DFT results

β-Si3N4(0001) with 6.0 NH2 and 6.0 NH per nm², band of the N-H stretch of hydrogen-bonded NH2 bonded to two Si (the higher in wavenumber of 2 such; one mode per cell) at the reacting site after the step N-H* + MoCl5 → N-MoCl4* + HCl, 1.5 nm² cell
functional: r2SCAN+rVV10
remark: not checked against measurements; the product may have lower forms
infrared intensity (per cell, field normal to the surface): 89 km/mol

bare Si(100), with buckled dimers (p(2×2)), band of the umbrella of CH3 bonded to C (mixed with the wag of CH2 bonded to C and N; 5 modes per cell) at the reacting site after the step Hf(NEtMe)4 → Hf(NEtMe)3* + NEtMe*, 1.2 nm² cell
functional: DFT (PBEsol)
remark: not checked against measurements; the product may have lower forms; rough, from few k-points
infrared intensity (per cell, summed over both in-plane directions): 45 km/mol

hydroxylated monoclinic HfO2(-111), with 2.3 terminal OH and 2.3 bridging OH per nm², band of the antisymmetric C-H stretch of CH3 bonded to N (the higher in wavenumber of 2 such; 2 modes per cell) at the reacting site after the step O-H* + SiMe2(NMe2)2 → O-SiMe2(NMe2)* + HNMe2, 1.3 nm² cell
functional: r2SCAN+rVV10
remark: not checked against measurements; the product may have lower forms
infrared intensity (per cell, field normal to the surface): 0.4 km/mol

otherwise H-terminated 4H-SiC(11-20), band of the antisymmetric deformation of SiH3 bonded to C (the lower in wavenumber of 2 such; one mode per cell) at the reacting site after the step SiH4(g) → SiH3* + H* (at two bonded surface atoms (bare Si and bare C)), computational cell 1.1 nm² in area
functional: rev-vdW-DF2
remark: not checked against measurements; the product may have lower forms
infrared intensity (per cell, field normal to the surface): 11 km/mol

a-SiO2 terminated by OH at an areal density of 4.1 nm⁻², band of the Si-O stretch of OH bonded to Si (mixed with the motion of the slab's own bonds; the higher in wavenumber of 2 such; 2 modes per cell) at the reacting site after the step O-H* + SiMe2(NMe2)2 → O-SiMe(NMe2)2* + CH4, computational cell 1.5 nm² in area
functional: r2SCAN+rVV10
remark: not checked against measurements; one small patch, and a learned potential made the glass; the product may have lower forms
infrared intensity (per cell, field normal to the surface): 150 km/mol

Ge(100)-(2×1):H,OH (one of each per dimer, OH at the same end of every dimer in a row), band of the antisymmetric C-H stretch of CH3 bonded to N (the highest in wavenumber of 3 such; one mode per cell) at the reacting site after the step O-H* + Hf(NEtMe)4 → O-Hf(NEtMe)3* + HNEtMe, computational cell 1.3 nm² in area
functional: r2SCAN+rVV10
remark: not checked against measurements; this method's intensities are noisy on Si and Ge, and weak ones by twofold or more; the product may have lower forms
infrared intensity (per cell, field normal to the surface): 0.0 km/mol

hydroxyl-terminated α-Al2O3(0001) (15.3 μ-OH/nm²), band of the torsion of CH3 bonded to Si (3 modes per cell) at the reacting site after the step O-H* + SiMe2(NMe2)2 → O-SiMe2(NMe2)* + HNMe2, computational cell 1.4 nm² in area
functional: r2SCAN+rVV10
remark: not checked against measurements; the product may have lower forms; less sure, as it couples to atoms that were held
infrared intensity (per cell, field normal to the surface): 3.5 km/mol

hydroxylated m-ZrO2(-111) with 4.5 bridging OH/nm², band of the bend of OH bonded to two Zr (the higher in wavenumber of 2 such; 5 modes per cell) at the reacting site before the step O-H* + HfCl4 → O-HfCl3* + HCl, computational cell 1.3 nm² in area
functional: rev-vdW-DF2
remark: not checked against measurements
infrared intensity (per cell, field normal to the surface): 56 km/mol

GaN(0001) with three NH2 and one NH3 per four surface Ga atoms (one adsorbate on each), band of the antisymmetric N-H stretch of weakly hydrogen-bonded NH2 bonded to Ga (the lower in wavenumber of 2 such; 3 modes per cell), computational cell 1.0 nm² in area
functional: DFT (PBEsol)
remark: not checked against measurements; the slab has an unscreened polarization field; rough, from few k-points
infrared intensity (per cell, summed over both in-plane directions): 440 km/mol

bare Ru(0001), band of the symmetric Ru-F stretch of F bonded to three Ru (one mode per cell) at the reacting site before the step F* + BF2* → BF3 (earlier: BF3 dissociates at its bond to F), 1.0 nm² cell
functional: r2SCAN+rVV10
remark: not checked against measurements
infrared intensity (per cell, field normal to the surface): 5.4 km/mol

otherwise H-terminated Si0.25Ge0.75(001)-(2×1), band of the Si-Si stretch of SiH3 bonded to Si (mixed with the motion of the slab's own bonds; 2 modes per cell) at the reacting site after the step Si2H6(g) → SiH3* + SiH3* (at the two atoms of one dimer (bare Si and bare Si)), computational cell 2.5 nm² in area
functional: DFT (PBEsol)
remark: not checked against measurements; the product may have lower forms; rough, from few k-points
infrared intensity (per cell, summed over both in-plane directions): 4.7 km/mol